First-principles data

Within r2SCAN+rVV10, Ag1 Pt4 Te8 in F-43m is found to have a nearest neighbours (Pt–Te) of 2.68 Å and a nearest neighbours (Ag–Te) of 2.71 Å. Within r2SCAN+rVV10, Cl8 Li1 Pu2 in C2/m is found to have a nearest neighbours (Li–Cl) of 2.55 Å and a nearest neighbours (Pu–Cl) of 2.66 Å. Within r²SCAN, Ca4 In2 N1 in I41/amd is found to have a nearest neighbours (Ca–N) of 2.35 Å and a nearest neighbours (In–In) of 3.17 Å. Within r²SCAN, Ag3 S3 Sr1 in R-3 is found to have a nearest neighbours (Ag–S) of 2.53 Å and a nearest neighbours (Sr–S) of 3.00 Å. Al1 La1 Ni2 in R-3m was studied in r²SCAN, where its nearest neighbours (Ni–Al) equals 2.45 Å and its nearest neighbours (La–Ni) equals 2.84 Å. H14 N6 Na2 Ni1 in I4/m was studied in r2SCAN+rVV10, where its nearest neighbours (N–H) equals 1.02 Å, its nearest neighbours (Ni–N) equals 1.91 Å and its nearest neighbours (Na–N) equals 2.43 Å. Ca1 Cu1 Y1 Zn1 in F-43m was studied in r²SCAN, where its nearest neighbours (Ca–Cu) equals 3.06 Å, its nearest neighbours (Ca–Zn) equals 3.06 Å and its nearest neighbours (Y–Cu) equals 3.06 Å. La2 Pd2 Y1 in P4/mbm was studied in r²SCAN, where its nearest neighbours (Pd–Pd) equals 2.95 Å, its nearest neighbours (La–Pd) equals 3.07 Å and its nearest neighbours (Y–Pd) equals 3.15 Å. Sr3Ag4Ge2 in C2/m was studied in r²SCAN, where its nearest neighbours (Ag–Ge) equals 2.56 Å and its nearest neighbours (Sr–Ag) equals 3.30 Å. Within r²SCAN, Sr3Cu3Si in C2/m is found to have a nearest neighbours (Cu–Si) of 2.40 Å, a nearest neighbours (Cu–Cu) of 2.51 Å and a nearest neighbours (Sr–Cu) of 2.99 Å. Within r²SCAN, Ca2 Pd4 Sn3 in Cmce is found to have a nearest neighbours (Pd–Sn) of 2.69 Å and a nearest neighbours (Ca–Pd) of 2.98 Å. Within r2SCAN+rVV10, Ag1 Se4 Sn1 Te1 in Imma is found to have a nearest neighbours (Ag–Se) of 2.62 Å, a nearest neighbours (Sn–Se) of 2.79 Å and a nearest neighbours (Te–Se) of 2.80 Å. C11H20AuClN4O in P-1 was studied in r2SCAN+rVV10, where its nearest neighbours (H–O) equals 0.99 Å, its nearest neighbours (H–C) equals 1.08 Å, its nearest neighbours (N–C) equals 1.35 Å, its nearest neighbours (Au–C) equals 2.02 Å and its nearest neighbours (H–Cl) equals 2.04 Å. Within r2SCAN+rVV10, C17H16O2S in P-1 is found to have a nearest neighbours (C–H) of 1.08 Å, a nearest neighbours (C–C) of 1.36 Å and a nearest neighbours (O–S) of 1.45 Å. Within r2SCAN+rVV10, Cd2 Fr2 S1 Te2 in C2/m is found to have a nearest neighbours (Cd–S) of 2.48 Å, a nearest neighbours (Cd–Te) of 2.87 Å and a nearest neighbours (Fr–S) of 3.48 Å. Within r2SCAN+rVV10, Cl10 Li1 Nb2 O1 Te4 in P1 is found to have a nearest neighbours (Nb–O) of 1.84 Å, a nearest neighbours (Nb–Cl) of 2.32 Å, a nearest neighbours (Li–Cl) of 2.36 Å and a nearest neighbours (Te–Te) of 2.72 Å. Within r2SCAN+rVV10, C12H18N4 in P21/c is found to have a nearest neighbours (C–H) of 1.07 Å and a nearest neighbours (C–N) of 1.37 Å. Within r2SCAN+rVV10, Ba2 I2 S1 in R-3m is found to have a nearest neighbours (Ba–S) of 3.26 Å and a nearest neighbours (Ba–I) of 3.40 Å. Within r²SCAN, Ag1 Nb1 Pt6 in P4/mmm is found to have a nearest neighbours (Nb–Pt) of 2.76 Å, a nearest neighbours (Pt–Pt) of 2.76 Å and a nearest neighbours (Pt–Ag) of 2.82 Å. Cs2KReO4 in I-4 was studied in r²SCAN, where its nearest neighbours (Re–O) equals 1.82 Å, its nearest neighbours (K–O) equals 2.69 Å and its nearest neighbours (Cs–O) equals 3.01 Å. Within r2SCAN+rVV10, Ba1 Hg3 Sb1 in I4mm is found to have a nearest neighbours (Hg–Sb) of 2.80 Å, a nearest neighbours (Hg–Hg) of 2.86 Å and a nearest neighbours (Ba–Sb) of 3.73 Å. VNi6In in P4/mmm was studied in r²SCAN, where its nearest neighbours (Ni–Ni) equals 2.45 Å, its nearest neighbours (V–Ni) equals 2.45 Å and its nearest neighbours (Ni–In) equals 2.55 Å. Within r2SCAN+rVV10, SrCa2PbS4 in Imma is found to have a nearest neighbours (Ca–S) of 2.86 Å, a nearest neighbours (Sr–S) of 2.97 Å and a nearest neighbours (Pb–S) of 2.98 Å. double perovskite Sr2YbSbO6 was studied in r²SCAN, where its nearest neighbours (Sb–O) equals 1.99 Å, its nearest neighbours (Yb–O) equals 2.19 Å and its nearest neighbours (Sr–O) equals 2.54 Å. Within r²SCAN, Ba1 F6 Rb1 Zn1 in Imma is found to have a nearest neighbours (Zn–F) of 1.87 Å, a nearest neighbours (Ba–F) of 2.52 Å and a nearest neighbours (Rb–F) of 2.70 Å. Within r2SCAN+U+rVV10, Cl4 F2 Mn1 Rb2 in I4/mmm is found to have a nearest neighbours (Mn–F) of 1.81 Å, a nearest neighbours (Mn–Cl) of 2.29 Å and a nearest neighbours (Rb–Cl) of 3.35 Å. Cu1 Ga1 La3 in P21/m was studied in r²SCAN, where its nearest neighbours (La–Cu) equals 3.03 Å and its nearest neighbours (La–Ga) equals 3.14 Å. Sr2MgPt3Si4 in P-4m2 was studied in r²SCAN, where its nearest neighbours (Pt–Si) equals 2.45 Å, its nearest neighbours (Mg–Si) equals 2.61 Å and its nearest neighbours (Sr–Si) equals 3.25 Å. sodium orthostannate (Na4SnO4) in P-1 was studied in r²SCAN, where its nearest neighbours (Sn–O) equals 1.95 Å and its nearest neighbours (Na–O) equals 2.30 Å. Within r2SCAN+rVV10, As1 Cu1 K1 Rb1 in P21/m is found to have a nearest neighbours (Cu–As) of 2.32 Å, a nearest neighbours (K–As) of 3.38 Å and a nearest neighbours (Rb–K) of 3.45 Å. Within r²SCAN, Cr1 K1 O6 Os1 in P312 is found to have a nearest neighbours (Os–O) of 1.86 Å, a nearest neighbours (Cr–O) of 1.92 Å and a nearest neighbours (K–O) of 2.74 Å. Ni1 Sc2 in Fd-3m was studied in r²SCAN, where its nearest neighbours (Sc–Ni) equals 2.62 Å.